Compound & Space group & Case & Functional & Lowest optical phonon at the zone centre (negative if imaginary) [cm⁻¹] \\
\hline
monoclinic LuAlTa2O8 & P2/m & - & r2SCAN meta-GGA & 32.45 \\
monoclinic ordered In0.2Ga0.6Al0.2As0.4Sb0.6 & Cm & under 6 GPa & DFT (PBEsol) & 25.63 \\
orthorhombic HfTaNi4Si4 & Cmmm & - & PET-OMAD-S (machine-learned potential) & 92.04 \\
Sr2Mg2SiGe & Pmc21 & - & MACE-MPA-0 (machine-learned potential) & 78.39 \\
rhombohedral CsKPdH2 & R3m & - & DFT (PBEsol) & 57.61 \\
SnSi7 & Cm & - & DFT (PBEsol) & 63.77 \\
tetragonal Hf2RhGa & P4/mmm & - & DFT (PBEsol) & 87.42 \\
hexagonal HfPt2Ga & P6_3/mmc & using the TiPt2Ga cell parameters & DFT (PBEsol) & 69.28 \\